We ran RPBE + defect scattering theory on the C(i)–V(Os) complex in cubic osmium monosilicide (OsSi) in No. 221 (remark: not checked against measurements; spin-orbit coupling would change it) and found that its residual resistivity in the dilute limit is 18.0 μΩ cm per at.%. We ran RPBE + defect scattering theory on off-center C on W's site in WSi2 in I4/mmm (remark: not checked against measurements; only the initial slope, as a whole at.% may add far less) and found that its residual resistivity in the dilute limit (averaged over directions) is 148 μΩ cm per at.%. When the N(i)–V(Al) complex in orthorhombic Al2Ti in No. 65 (vacancy on the 2d Al site, in a hole beside the vacant site, with the a axis shorter than b) is calculated with r²SCAN + defect scattering theory (remark: not checked against measurements), the residual resistivity in the dilute limit (averaged over directions) is 18.4 μΩ cm per at.%, the residual resistivity in the dilute limit (along a) is 11.3 μΩ cm per at.%, the residual resistivity in the dilute limit (along b) is 18.3 μΩ cm per at.% and the residual resistivity in the dilute limit (along c) is 25.8 μΩ cm per at.%. We ran PBEsol + defect scattering theory on the O(i)–V(Ti) complex in tetragonal titanium trialuminide (Al3Ti) in No. 139 (D022 structure) (remark: not checked against measurements) and found that its residual resistivity in the dilute limit (averaged over directions) is 40.1 μΩ cm per at.%. When a single additional S atom in orthorhombic nickel monosilicide (NiSi) in No. 62 (having taken the site of one Ni, which it pushed off) is calculated with RPBE + defect scattering theory (remark: not checked against measurements; a host atom left its site as it relaxed; another form may be the real one; another form has nearly the same energy), the residual resistivity in the dilute limit (averaged over directions) is 35.8 μΩ cm per at.%. When the rearranged defect that replaces one Al with N in cubic OsAl in No. 221 is calculated with LAK + defect scattering theory (remark: not checked against measurements; may depend on the cell's size; spin-orbit coupling would change it; probably only metastable against splitting into two defects), the residual resistivity in the dilute limit is 17.0 μΩ cm per at.%. We ran r²SCAN + defect scattering theory on interstitial C next to a vacancy of Sc in Al2Sc in Fd-3m (in a hole beside the vacant site) (remark: not checked against measurements) and found that its residual resistivity in the dilute limit is 39.2 μΩ cm per at.%. When S at a vacancy of Al near Al on Cu's site in tetragonal copper dialuminide (CuAl2) in No. 140 is calculated with r²SCAN + defect scattering theory (remark: not checked against measurements), the residual resistivity in the dilute limit (averaged over directions) is 13.5 μΩ cm per at.%, the residual resistivity in the dilute limit (along a) is 13.9 μΩ cm per at.% and the residual resistivity in the dilute limit (along c) is 12.7 μΩ cm per at.%. We ran LAK + defect scattering theory on the O(i)–V(Re) complex in orthorhombic Al6Re in No. 63 (remark: not checked against measurements; only the initial slope, as a whole at.% may add far less; probably only metastable against splitting into two defects) and found that its residual resistivity in the dilute limit (averaged over directions) is 136 μΩ cm per at.%. When the O(i)–V(Y) complex in cubic Al2Y in No. 227 is calculated with r²SCAN + defect scattering theory (remark: not checked against measurements), the residual resistivity in the dilute limit is 54.3 μΩ cm per at.%. We ran r²SCAN + defect scattering theory on a single additional Al atom in orthorhombic Al3Ni in No. 62 (having taken the site of one Ni, which it pushed off) (remark: not checked against measurements; less reliable, as a host atom has left its site) and found that its residual resistivity in the dilute limit (averaged over directions) is 19.9 μΩ cm per at.%, its residual resistivity in the dilute limit (along a) is 22.8 μΩ cm per at.%, its residual resistivity in the dilute limit (along b) is 17.4 μΩ cm per at.% and its residual resistivity in the dilute limit (along c) is 19.4 μΩ cm per at.%. We ran RPBE + defect scattering theory on the N(i)–V(Ta) complex in tetragonal tantalum trialuminide (Al3Ta) in No. 139 (D022 structure) (remark: not checked against measurements; only the initial slope, as a whole at.% may add far less; spin-orbit coupling would change it) and found that its residual resistivity in the dilute limit (averaged over directions) is 121 μΩ cm per at.%. We ran LAK + defect scattering theory on interstitial N next to a vacancy of Al in Al5W in P6322 (vacancy on the 2b Al site, in a hole beside the vacant site) (remark: not checked against measurements; only the initial slope, as a whole at.% may add far less; probably only metastable against splitting into two defects) and found that its residual resistivity in the dilute limit (averaged over directions) is 37.8 μΩ cm per at.%. When S on Si's site near Si on Ti's site in orthorhombic titanium disilicide (TiSi2) in No. 70 (with a the shortest axis and c the longest) is calculated with r²SCAN + defect scattering theory (remark: not checked against measurements), the residual resistivity in the dilute limit (averaged over directions) is 30.9 μΩ cm per at.%, the residual resistivity in the dilute limit (along a) is 30.5 μΩ cm per at.%, the residual resistivity in the dilute limit (along b) is 30.0 μΩ cm per at.% and the residual resistivity in the dilute limit (along c) is 32.1 μΩ cm per at.%. When O at a vacancy of Pd near Pd on Al's site in cubic PdAl in No. 198 is calculated with r²SCAN + defect scattering theory (remark: not checked against measurements; another form has nearly the same energy), the residual resistivity in the dilute limit is 69.7 μΩ cm per at.%. We ran PBEsol + defect scattering theory on the N(i)–V(Hf) complex in tetragonal Al3Hf in No. 139 (D022 structure) (remark: not checked against measurements) and found that its residual resistivity in the dilute limit (averaged over directions) is 35.5 μΩ cm per at.%. When the defect formed when N substituted on the Al site rearranges in cubic ruthenium aluminide (RuAl) in No. 221 is calculated with RPBE + defect scattering theory (remark: not checked against measurements; a host atom left its site as it relaxed), the residual resistivity in the dilute limit is 16.0 μΩ cm per at.%. When interstitial N next to a vacancy of Li in Al3Li in Pm-3m is calculated with r²SCAN + defect scattering theory (remark: not checked against measurements), the residual resistivity in the dilute limit is 9.77 μΩ cm per at.%. We ran LAK + defect scattering theory on the H(i)–V(Ag) complex in cubic silver (Ag) in No. 225 and found that its residual resistivity in the dilute limit is 4.56 μΩ cm per at.%. When the C(i)–V(Al) complex in hexagonal Al3Y in No. 194 is calculated with RPBE + defect scattering theory (remark: not checked against measurements; probably only metastable against splitting into two defects; another form has nearly the same energy), the residual resistivity in the dilute limit (averaged over directions) is 34.8 μΩ cm per at.%.